Calculated properties

- InVW (space group No. 156), in the VWAl lattice: PBEsol electronic density of states near the Fermi level (within about 0.2 eV) 0.286 states/eV per atom, average band velocity magnitude at EF 4.967 10⁵ m/s
- CSbV6 (space group No. 148): HISS electronic density of states near the Fermi level (within about 0.2 eV) 0.486 states/eV per atom
- InBi (space group P-6m2), +2% uniaxial strain along [0001], other dimensions held: r2SCAN (remark: doubtful: the k-mesh, or the interpolation on it, may be too coarse) electronic density of states near the Fermi level (within about 0.2 eV) 0.513 states/eV per atom, E_strained − E_unstrained 2.262 meV atom⁻¹, uniaxial stress σ (positive in tension) 1.295 GPa
- AgZn5 (space group No. 65), +2.4% biaxial strain parallel to (001), zero out-of-plane strain: PBEsol electronic density of states near the Fermi level (within about 0.2 eV) 0.295 states/eV per atom, mean in-plane stress (negative in compression) 4.480 GPa
- C3CrNb3 (space group No. 160), ε_biax = +1.5% in the (0001) plane: SCAN electronic density of states near the Fermi level (within about 0.2 eV) 0.339 states/eV per atom
- CdLa2Rh3 (space group No. 166), in the La2Rh3Zn lattice: LDA electronic density of states near the Fermi level (within about 0.2 eV) 0.506 states/eV per atom
- TaZrCoSi2 (space group C2/m), on the lattice of HfZrCoSi2: r2SCAN electronic density of states near the Fermi level (within about 0.2 eV) 0.468 states/eV per atom
- chrome carbide (space group No. 63), ε_[010] = +1.2%, uniaxial: optB86b-vdW electronic density of states near the Fermi level (within about 0.2 eV) 0.735 states/eV per atom
- LaAuCuGa2 (space group P4/nmm), +1% biaxial strain in the (001) plane, other dimensions held: PBEsol electronic density of states near the Fermi level (within about 0.2 eV) 0.595 states/eV per atom, mean in-plane stress (negative in compression) 2.036 GPa
- PdPtRu6 (space group No. 225): HSE06 electronic density of states near the Fermi level (within about 0.2 eV) 0.772 states/eV per atom
- Pt5Ni3 (space group I-4m2): r2SCAN electronic density of states near the Fermi level (within about 0.2 eV) 1.178 states/eV per atom, spin polarisation in the vicinity of the Fermi level -52.54 %, max. atomic spin moment ms 1.036 μ_B
- Al5IrTi4 (space group No. 123): MS1 electronic density of states near the Fermi level (within about 0.2 eV) 0.720 states/eV per atom
- GaMn2Zn (space group No. 123): PBEsol electronic density of states near the Fermi level (within about 0.2 eV) 0.535 states/eV per atom, average band velocity magnitude at EF 3.824 10⁵ m/s, spin polarisation in the vicinity of the Fermi level -34.17 %, max. atomic spin moment ms 2.621 μ_B
- Co5Ru2 (space group No. 166): r2SCAN electronic density of states near the Fermi level (within about 0.2 eV) 0.932 states/eV per atom, spin polarisation in the vicinity of the Fermi level -43.66 %, max. atomic spin moment ms 1.981 μ_B
- Si3Sn5 (space group No. 115), +1.12% shear deformation between [110] and [001]: PBEsol electronic density of states near the Fermi level (within about 0.2 eV) 0.148 states/eV per atom, E_strained − E_unstrained 0.383 meV atom⁻¹, shearing stress 0.381 GPa
- Ag2CuIn2Ni (space group No. 156), ε_biax = -4.5% in the (0001) plane: r2SCAN electronic density of states near the Fermi level (within about 0.2 eV) 0.296 states/eV per atom, E_strained − E_unstrained 45.62 meV atom⁻¹, mean in-plane stress (negative in compression) -9.097 GPa
- Al2NiRu (space group No. 123): LDA+SOC electronic density of states near the Fermi level (within about 0.2 eV) 0.351 states/eV per atom
- RhRuTi6 (space group No. 139): PBEsol electronic density of states near the Fermi level (within about 0.2 eV) 1.242 states/eV per atom, VRH shear modulus G 69.75 GPa, modulus of elasticity (Hill average) 181.9 GPa, C11 237.6 GPa, C12 131.2 GPa, C13 112.8 GPa
- Al4LaNb2 (space group No. 139): LDA+U electronic density of states near the Fermi level (within about 0.2 eV) 0.774 states/eV per atom
- WCu8 (space group I4/mmm): HSE12s electronic density of states near the Fermi level (within about 0.2 eV) 0.391 states/eV per atom
- AgFeO4 (space group No. 82), ε_biax = +1.6% in the (100) plane: r2SCAN electronic density of states near the Fermi level (within about 0.2 eV) 0.366 states/eV per atom, max. atomic spin moment ms 1.101 μ_B
- CoFeGa (space group No. 194): EV93 electronic density of states near the Fermi level (within about 0.2 eV) 0.669 states/eV per atom, spin polarisation in the vicinity of the Fermi level -34.20 %, max. atomic spin moment ms 2.525 μ_B
- CoCu2In4 (space group No. 166): HSE06 electronic density of states near the Fermi level (within about 0.2 eV) 0.309 states/eV per atom, spin polarisation in the vicinity of the Fermi level 13.75 %, max. atomic spin moment ms 1.895 μ_B
- HfTi3N2 (space group P4mm), +1.5% uniaxial strain along [001]: vdW-DF3-opt2 electronic density of states near the Fermi level (within about 0.2 eV) 0.505 states/eV per atom
- CoPtTi4 (space group No. 123): SOGGA electronic density of states near the Fermi level (within about 0.2 eV) 0.692 states/eV per atom, spin polarisation in the vicinity of the Fermi level -2.00 %, max. atomic spin moment ms 0.527 μ_B
- C5HfTi3W (space group No. 160), at p = 2 GPa: PBEsol electronic density of states near the Fermi level (within about 0.2 eV) 0.254 states/eV per atom
- AgInTe2 (space group P3m1), -1.6% biaxial strain in the (0001) plane: r2SCAN electronic density of states near the Fermi level (within about 0.2 eV) 0.119 states/eV per atom
- MnNa2O4Sc (space group No. 10): PBEsol electronic density of states near the Fermi level (within about 0.2 eV) 0.126 states/eV per atom, spin polarisation in the vicinity of the Fermi level 99.87 %, max. atomic spin moment ms 3.603 μ_B
- Ag9Cu (space group No. 12), ε_[001] = +2%, uniaxial: MS-PBEl electronic density of states near the Fermi level (within about 0.2 eV) 0.245 states/eV per atom
- C2CuU (space group No. 129): HSE06 electronic density of states near the Fermi level (within about 0.2 eV) 0.305 states/eV per atom, spin polarisation in the vicinity of the Fermi level 2.44 %, max. atomic spin moment ms 1.364 μ_B
- Au2CuSnTe4 (space group I-42m): r2SCAN electronic density of states near the Fermi level (within about 0.2 eV) 0.424 states/eV per atom, VRH shear modulus G 15.25 GPa, modulus of elasticity (Hill average) 41.90 GPa, C11 65.59 GPa, C12 48.74 GPa, C13 49.32 GPa
- CuS4Zn3 (space group No. 215): HSE06 (remark: doubtful: the average over energy may be far from the value at the Fermi level itself, and can even change the other way) electronic density of states near the Fermi level (within about 0.2 eV) 0.424 states/eV per atom